DFT results

Formula  Symmetry  Method  Absorption cross section per particle volume (C$_{abs}$/V) for a small sphere immersed in water, 400 to 700 nm [μm²/μm³]  Absorption cross section per particle volume (C$_{abs}$/V) for a small sphere immersed in water, 700 to 1350 nm [μm²/μm³]
La4Cu3Sb8  P-4m2  r2SCAN+rVV10  14  7.8
Fe$_2$Co$_3$Al  No. 65  r2SCAN  13  5.8
BaAuGa$_{11}$  No. 12  r2SCAN  6.1  1.7
TiNbPd$_2$  No. 123  r2SCAN  17  4.1
Hf$_2$NbBi  No. 123  r2SCAN  12  4.6
Pt$_2$HfGe  No. 63  r2SCAN  9.9  5.5
Zr$_4$Sn$_2$CN  No. 164  r2SCAN  15  6.7
Sc$_5$IrZn$_4$  No. 123  r2SCAN  19  8.0
NiRh  No. 12  r2SCAN  9.6  2.5
ScCo$_3$C  No. 221  r2SCAN  11  5.2
BaMg$_4$Ga  No. 51  r2SCAN  12  3.6
ScNiGe$_3$  No. 65  r2SCAN  13  3.7
La$_3$Pd$_3$Pt  No. 44  r2SCAN  15  7.3
ordered PtSb$_{0.5}$As$_{0.5}$  No. 156  r2SCAN  17  5.5
Pd$_2$CuZn  No. 123  r2SCAN  20  5.0
ZrBi2  C2/m  r2SCAN+rVV10  11  4.9
Mg5In4Sn  P4/mmm  r2SCAN  6.0  2.8
IrPdB  Fdd2  r2SCAN  16  5.4
Ca$_3$Cu$_2$Ge$_2$P$_4$  No. 164  r2SCAN+rVV10  6.5  0.78
Y$_6$Zn$_2$Bi  No. 71  r2SCAN  22  6.2
USb  No. 166  r2SCAN+rVV10  12  6.5
Y$_4$SbTe$_3$  No. 65  r2SCAN+rVV10  14  25
ordered Ba$_{0.5}$Sr$_{0.5}$Ni$_2$Si  No. 187  r2SCAN  26  6.6
Sr$_2$Pd$_3$Ga$_2$  No. 12  r2SCAN  26  6.6
TiNiIrZn  F-43m  r2SCAN  10  6.0
Ca3ScPt4  P4/mmm  r2SCAN  33  3.2
Rh3Al  P63/mmc  r2SCAN  12  2.8
LaTiB$_4$  No. 191  r2SCAN  14  5.0
AgCoSe$_4$  No. 10  r2SCAN  15  3.2
La$_6$SbAs$_2$S$_3$  No. 12  r2SCAN+rVV10  11  20
Heusler Fe$_2$TiSb  -  r2SCAN  9.5  4.5
Ni$_2$ZnGa  No. 123  r2SCAN  25  7.0